First-principles data

compound, symmetry, case, functional, remark, result, experiment
Mg2Cd3S5, R3m, -, r2SCAN, -, a-axis length 4.097 Å; c 50.13 Å; volumetric mass density 3.734 g/cm3; average nearest-neighbour interatomic distance 2.487 Å; shortest center-to-vertex distance in the Cd coordination polyhedron 2.531 Å; distance from Cd to its farthest first-shell neighbor 2.547 Å, -
Mg2TiAl, P4/mmm, -, rSCAN, -, formation energy from the elements -0.09 eV atom⁻¹, -
rhombohedral BaPb2I6, R-3m, -, rVV10, -, mean atomic volume 45.2 Å^3/atom, -
Cd3ZnS3Te, Pm, -, MACE-MPA-0+D3(BJ) (machine-learned potential), -, formation energy from the elements -0.62 eV atom⁻¹, -
triclinic AgAl5, P1, lattice fixed to that of MgAl5, PBEsol, doubtful, "near-Fermi-level density of states (DOS, window half-width ≈ 0.2 eV) 0.416 states/eV per atom", -
tetragonal Nb6IrPd, I4/mmm, -, r2SCAN+SOC, -, formation energy from the elements -0.22 eV atom⁻¹, -
hexagonal YCuSn, P63mc, lattice fixed to that of YAuSn, HSE06, -, computed E_g 0.00 eV, -
Sc2Ni2Ge, Immm, +2% biaxial strain in the (010) plane, PET-OMAD-S (machine-learned potential), -, E(ε) − E(0) 7.422 meV per atom; average in-plane stress (σ_xx + σ_yy)/2 (tensile > 0) 3.822 GPa, -
hexagonal Hf2N2Se, P63/mmc, -0.75% isotropic strain within the (0001) plane, r2SCAN, -, computed smallest direct gap 2.264 eV, -
tetragonal Zr2MoAg, P4/mmm, -, PBEsol, -, intrinsic resistivity at 300 K 26.8 micro-ohm cm, -
monoclinic BaSrAg2S2Se, Cm, -, PET-OMat-S+D3(BJ) (machine-learned potential), -, mean atomic volume 26.3 Å^3/atom, -
orthorhombic AlB3P2Sb2, Cmm2, -, HSE06, doubtful, computed E_g 0.35 eV, -
rhombohedral PtCo3Si4, R3, -, PET-OMAD-S (machine-learned potential), -, mean atomic volume 11.4 Å^3/atom, -
triclinic Zn3CdAl2P2N8, P1, -, HSE06, -, volumetric mass density 5.152 g/cm3; average nearest-neighbour interatomic distance 1.781 Å; a-axis length 5.119 Å; unit cell dimension b 5.569 Å; c 6.067 Å; mean distance between the aluminum site and the 4 closest atoms 1.901 Å, -
orthorhombic ZnP2, Pna21, -, PBEsol, -, effective mass of electrons 0.49 m0, -
orthorhombic V3B4, Immm, -, PET-OMAD-S (machine-learned potential), -, lowest optical phonon frequency at Γ (imaginary shown as negative) 235.5 cm^-1, -
monoclinic Sc2O2IBr, C2/m, -, r2SCAN+D3(BJ)-ATM, -, mean atomic volume 21.3 Å^3/atom, -
trigonal Ru2NiAl3, P-3m1, at a pressure of 7.5 GPa, HSE12s, -, computed E_g 0.00 eV, -
rocksalt SrO, Fm-3m, +1.5% [001] uniaxial strain, HSE06, -, computed smallest direct gap 4.829 eV, "unstrained SrO (NaCl structure, Fm-3m): smallest direct gap = 5.79 eV (2 K, at X)"
trigonal Mg2Al2Te4Se, P-3m1, -1% [1-100] uniaxial strain, rVV10, -, lowest optical phonon frequency at Γ (imaginary shown as negative) 27.55 cm^-1, -
orthorhombic Ca2ZnSi, Amm2, -, PBEsol, -, "near-Fermi-level density of states (DOS, window half-width ≈ 0.2 eV) 0.506 states/eV per atom; average electron speed at the Fermi level 3.555 10⁵ m/s; isotropic shear modulus μ (Hill approximation) 29.22 GPa; polycrystalline Young's modulus (Hill) 71.92 GPa; direction-averaged ω_p 2.757 eV; bulk resistivity × MFP, directional mean 27.64 10⁻¹⁶ Ω m²", -
monoclinic Sr2GaBiO6, C2/m, -, MACE-MPA-0 (machine-learned potential), -, mean atomic volume 13.7 Å^3/atom, -
PtIr, Pmmn, -, r2SCAN, -, transverse acoustic velocity v_T in polycrystalline form 2.560 km/s; Debye temperature from elastic constants 347.0 K, -
rhombohedral Sc2SnN, R-3m, -, LDA, -, "near-Fermi-level density of states (DOS, window half-width ≈ 0.2 eV) 0.293 states/eV per atom; average electron speed at the Fermi level 5.454 10⁵ m/s", -